Computed values

(101) surface of α-cristobalite SiO2 with 4.9 Q³ silanols per nm², reaction O-Sn(NMe2)3* + H2 → O-SnH(NMe2)2* + HNMe2 (co-reactant's ligand exchange; following O-H* + Sn(NMe2)4 → O-Sn(NMe2)3* + HNMe2; the grafted Sn is bonded to one O of the surface), 1.63 nm² cell
functional: HSE06-D3(BJ)//r2SCAN+rVV10
position of the reacted slab's lowest empty electronic state relative to E_vac after release of any product gas: -0.99 eV